HfSnSSe3 (P3m1), neutral S-on-Hf antisite, 24-atom cell, from the pure elements
functional: PET-OMat-S+D3(BJ) (machine-learned potential)
formation energy: 5.30 eV

Ti5C2N3 (#166), neutral O at an interstitial site, 40-atom cell, μ_i = μ_i(pure element)
functional: MACE-MPA-0 (machine-learned potential)
formation energy: 1.62 eV

YSc6InN8 (#65), neutral antisite In on the Sc sublattice (site 2 of 3), 32-atom cell, μ_i = μ_i(pure element)
functional: DFT-PBEsol
remark: doubtful: it includes the strain energy of another functional's geometry
formation energy: 4.55 eV

ordered Hf0.75Zr0.25S1.25Se0.75 (#6), neutral missing S atom (site 2 of 5), 24-atom cell, μ_i = μ_i(pure element)
functional: DFT (LDA)
remark: doubtful: it includes the strain energy of another functional's geometry
formation energy: 4.61 eV

MnFeNi (#156), neutral antisite Fe on the Mn sublattice, 27-atom cell, μ_i = μ_i(pure element)
functional: DFT (r2SCAN)
remark: doubtful: it includes the strain energy of another functional's geometry
formation energy: -2.72 eV

YSc4N5 (Immm), neutral N vacancy (site 3 of 3), 30-atom cell, from the pure elements
functional: PET-OMAD-S (machine-learned potential)
formation energy: 3.61 eV

ZrCuSiP (#129), neutral H at an interstitial site, 32-atom cell, μ_i = μ_i(pure element)
functional: DFT-PBEsol
formation energy: 0.76 eV

NbMoRu6 (P4/mmm), neutral Nb vacancy, under +2% of biaxial strain in the (001) plane, 32-atom cell, from the pure elements
functional: DFT (LDA)
remark: doubtful: it includes the strain energy of another functional's geometry
formation energy: 5.28 eV

BAlAsSb (#25), neutral antisite Sb on the As sublattice, 32-atom cell, μ_i = μ_i(pure element)
functional: DFT-PBEsol
formation energy: 0.55 eV

Sn2GeSi9 (#157), neutral Cu at an interstitial site, 36-atom cell, μ_i = μ_i(pure element)
functional: revPBE
remark: doubtful: it includes the strain energy of another functional's geometry
formation energy: 1.36 eV

Ac3In (P63/mmc), neutral Ac vacancy, 24-atom cell, Ac-rich
functional: SevenNet-l3i5 (machine-learned potential)
formation energy: 0.39 eV

GeSi2 (#164), neutral missing Ge atom, in-plane biaxial strain of -1.2%, (0001) orientation (pseudocubic {111}), 54-atom simulation cell, Ge-rich growth conditions
functional: PET-OMAD-S (machine-learned potential)
formation energy: 1.95 eV

ordered Sn0.375Si0.125Ge0.5 (#156), neutral missing Sn atom (site 1 of 3), 32-atom cell, μ_i = μ_i(pure element)
functional: SevenNet-l3i5 (machine-learned potential)
formation energy: 1.40 eV

TaWTe4 (#187), neutral antisite Ta on the W sublattice, 24-atom cell, μ_i = μ_i(pure element)
functional: rev-vdW-DF2
formation energy: -0.79 eV

InGa5P6 (P1), neutral P vacancy (site 5 of 6), 24-atom cell, from the pure elements
functional: DFT-PBE
formation energy: 2.20 eV

pyrite-type zinc diselenide, neutral missing Zn atom, 24-atom simulation cell, Zn-rich chemical potentials
functional: MACE-MPA-0 (machine-learned potential)
formation energy: 1.45 eV

GeBi3SbSe7 (P3m1), neutral Sb-on-Se antisite (site 5 of 7), 36-atom cell, from the pure elements
functional: rVV10
formation energy: 1.62 eV

orthorhombic Ba2SiO4 (Pnma), neutral Ba vacancy (20-fold site), 28-atom cell, from the pure elements
functional: BLYP+D3
remark: doubtful: it includes the strain energy of another functional's geometry
formation energy: 9.06 eV

PbCdSSe (R3m), neutral S interstitial, 28-atom cell, from the pure elements
functional: DFT (LDA)
remark: doubtful: it includes the strain energy of another functional's geometry
formation energy: 0.37 eV

LiPt6Pd (P4/mmm), neutral Pt vacancy (next to 4 Pd and 8 Pt), 32-atom cell, from the pure elements
functional: PET-OMAD-S (machine-learned potential)
formation energy: 1.44 eV

ordered LaCl1.5I1.5 (#38), neutral La self-interstitial, 24-atom cell, μ_i = μ_i(pure element)
functional: r²SCAN+D3(BJ)-ATM
remark: doubtful: it includes the strain energy of another functional's geometry
formation energy: 1.34 eV

half-Heusler titanium cobalt antimonide (#216), neutral missing Co atom, 24-atom cell, μ_i = μ_i(pure element)
functional: DFT (r2SCAN)
formation energy: 2.13 eV

ordered W0.75Mo0.25S2 (#25), neutral antisite S on the W sublattice (site 2 of 3), 24-atom cell, μ_i = μ_i(pure element)
functional: DFT (LDA)
remark: doubtful: it includes the strain energy of another functional's geometry
formation energy: 5.59 eV

BiSb3Te6, neutral missing Te atom (site 6 of 6) in a sheet, 20-atom cell, μ_i = μ_i(pure element)
functional: DFT (LDA)
formation energy: 1.31 eV